DFT results

Within N12, substitutional N on the O site (site 2 of 4) in Ba₂Sc₂O₅ (space group No. 15) (1/20 substitution) is found to have a total magnetic moment per cell of 0.999 μB and a maximum site-projected spin moment of 0.589 μB.